compound; space group; case; theory; remark; result
ZrW2C; P6_3/mmc; -; HSE06; -; volume 14.8 Å³ per atom
wolframite-type ScTaO4; -; +0.75% biaxial strain in the (010) plane; HSE06; -; "length of lattice vector a 4.837 Å; b 5.645 Å; lattice parameter c 5.147 Å; volumetric mass density 6.853 g/cm³; nearest-neighbor distance averaged over all atoms 1.956 Å; shortest Sc–neighbor distance in the first coordination shell 2.090 Å"
SrLiAuGeS2Se2; P1; -; HISS; -; "directional harmonic mean hole mass ⟨1/mh*⟩⁻¹ 0.480 m₀; Hill-averaged shear modulus GH 16.02 GPa; Young's modulus (Voigt–Reuss–Hill average) 41.47 GPa; max. Γ phonon freq. (computed cell) 429.0 cm^-1; Hill-averaged Poisson ratio 0.294; vL (polycrystal) 3.285 km/s"
Sr4ZnIn; P4/mmm; +1.2% uniaxial strain along [001]; HSE06; -; lowest optical phonon frequency at Γ (imaginary shown as negative) 33.35 cm^-1
TiCu2Pt; P4mm; -; r2SCAN; -; "average DOS within approximately ±0.2 eV of the Fermi level 0.745 states/eV per atom; average electron speed at the Fermi level 3.263 10⁵ m/s; unscreened plasma energy averaged over polarisation directions 4.513 eV; ωp (basal plane) 4.538 eV; c-axis unscreened plasma energy 4.464 eV; product of resistivity and electron mean free path, averaged over directions 9.690 10⁻¹⁶ Ω m²"
Y2Mn2IrRuGe4; C222; -; r2SCAN; -; "average DOS within approximately ±0.4 eV of the Fermi level 0.364 states/eV per atom; spin polarisation of the electronic states near the Fermi level 35.58 %; max. Γ phonon freq. (computed cell) 291.1 cm^-1; highest spin magnetic moment among all atomic sites 3.403 Bohr magnetons; mixing enthalpy with respect to I-4m2 YMnRuGe2 and I-4m2 YMnIrGe2 -3.464 meV atom⁻¹"
KCuC2; P4/mmm; -; MACE-MPA-0 (machine-learned potential); -; lowest optical phonon frequency at Γ (imaginary shown as negative) 49.15 cm^-1
NbCoPb; F-43m; -; LDA; doubtful; directional harmonic mean hole mass ⟨1/mh*⟩⁻¹ 1.267 m₀
HfSeTe; P3m1; +3.6% uniaxial strain along [11-20]; r²SCAN+D3(BJ); -; mean transverse normal strain -0.695 %
Hg2SnSiAs4; I-42m; -; r²SCAN+SOC; -; volume 26.1 Å³ per atom
MgIrZn2; P4/mmm; -; HSE06; -; ΔHf -0.26 eV atom⁻¹
Cu5Ge; R32; -; HSE06; -; lowest optical phonon frequency at Γ (imaginary shown as negative) 95.49 cm^-1